orthorhombic VO (Pmmn) | HSE06 | calculated band gap E_g: 3.32 eV
Zn2TeSe (Pna21) | r2SCAN+rVV10 | total magnetic moment per atom: 0.00 μ_B/atom
TiCF7 (P21) | r2SCAN+U+rVV10 | cell volume per atom: 11.9 A^3/atom
tetragonal Tl3Mn4As4 (I4/mmm) | r²SCAN | total magnetic moment per atom: 0.00 μ_B/atom
orthorhombic Ru2BaO5 (Cmmm) | r²SCAN | ρ: 7.04 g/cm³ | E_compound − E_competing phases: 112 meV/atom | cohesive energy: 5.22 eV atom⁻¹
tetragonal MgBa3Te4 (P-421c) | r²SCAN | ρ: 5.19 g/cm³ | E_compound − E_competing phases: 114 meV/atom | cohesive energy: 3.86 eV atom⁻¹
orthorhombic IrMg2O4 (Pna21) | r²SCAN | ΔE_f: -2.04 eV atom⁻¹
monoclinic IrGa2O5 (C2/c) | r²SCAN (remark: the magnetic order is undecided) | total magnetic moment per atom: 0.02 μ_B/atom
tetragonal WIn4O5 (I-4) | r²SCAN | ΔE_f: -1.43 eV atom⁻¹
Sc4ZrN2 (P63/mmc) | r²SCAN (remark: the magnetic order is undecided) | total magnetic moment per atom: 0.12 μ_B/atom
NbO2F (R3m) | r²SCAN | ρ: 3.22 g/cm³ | E_compound − E_competing phases: 284 meV/atom | cohesive energy: 6.06 eV atom⁻¹; vs measured: NbO2F (Pm-3m): density = 4 g/cm³
orthorhombic Co3VP3 (Cmc21), spin-unpolarized | r2SCAN+rVV10 | cell volume per atom: 11.9 A^3/atom
orthorhombic GaCdSbSe (Pmn21) | r2SCAN+rVV10 | total magnetic moment per atom: 0.00 μ_B/atom
orthorhombic AlAu2Ca (Pnma) | r²SCAN | ΔE_f: -0.74 eV atom⁻¹
NiPd4Se (Cmmm) | a learned potential, on a structure that the potential relaxed and DFT didn't | V_MLIP (MLIP-relaxed geometry, not DFT-relaxed): 15.13 A^3/atom | E_f (MLIP energy and geometry, not DFT-relaxed): -0.098 eV atom⁻¹ | MLIP energy above competing phases (MLIP-relaxed structure, no DFT relaxation): 76 meV/atom
triclinic WTaNaN4 (P-1) | r²SCAN | calculated band gap E_g: 1.97 eV
hexagonal Zn2Mn6Nb6GeSi3 (P-6) | r²SCAN | total magnetic moment per atom: 0.93 μ_B/atom
hexagonal FeZrSi (P-62m) | r²SCAN | ρ: 6.32 g/cm³ | E_compound − E_competing phases: 29 meV/atom | cohesive energy: 5.68 eV atom⁻¹ | DOS(E_F): 0.43 per eV per atom
trigonal Ir2CoFe3 (P-3m1) | r²SCAN | largest local moment: 3.29 μ_B | J_s: 2.01 T | Fermi-level spin polarization magnitude: 64 % | magnetic energy difference ΔE = E_other − E_FM (lowest-energy other order): 85 meV per magnetic atom
tetragonal Au2Cu2O3 (I41/amd) | r2SCAN+rVV10 | bulk elastic modulus: 144 GPa
SrO2 (P1) | DD-RSH-CAM with spin-orbit coupling | calculated band gap E_g: 5.49 eV
triclinic InNiC (P-1) | r²SCAN | ΔE_f: -0.05 eV atom⁻¹
tetragonal Ni4Mn2Ba3As6 (I4/mmm) | r²SCAN | cell volume per atom: 21.2 A^3/atom
orthorhombic Fe4V9B2 (Cmmm) | r²SCAN | ρ: 6.62 g/cm³ | E_compound − E_competing phases: 51 meV/atom | cohesive energy: 5.15 eV atom⁻¹ | DOS(E_F): 0.57 per eV per atom
tetragonal Mn3GeC (I4/mcm) | r²SCAN | ρ: 7.12 g/cm³ | E_compound − E_competing phases: 37 meV/atom | cohesive energy: 4.35 eV atom⁻¹ | DOS(E_F): 0.31 per eV per atom
trigonal BPF6 (P3) | r2SCAN+rVV10 | cell volume per atom: 14.0 A^3/atom
Li2CdSiTe4 (I-42m) | r2SCAN+rVV10 | cell volume per atom: 30.0 A^3/atom
triclinic InCuO (P1) | r²SCAN | ρ: 7.89 g/cm³ | E_compound − E_competing phases: 67 meV/atom | cohesive energy: 4.02 eV atom⁻¹ | DOS(E_F): 0.13 per eV per atom
orthorhombic TaMnBaO5 (Pbam) | r2SCAN+U | cell volume per atom: 14.5 A^3/atom
trigonal Fe3Mg8Cu9Sb4O27 (P321) | r2SCAN+U | modulus of rigidity: 51 GPa | E-modulus: 138 GPa
LiCdIn3Bi4 (P-43m), (110) surface | r2SCAN+rVV10 | specific surface energy: 0.42 J/m²
rhombohedral Ti2C3N6 (R-3c), double counting: fixed, bands: r2scan, kelvin: 600 | r2SCAN+DMFT at 600 K with a fixed double counting | magnetic-ion contribution to the states at the poorer edge of the DMFT gap (0 if there is no gap or a wide band sets it): 0.00 %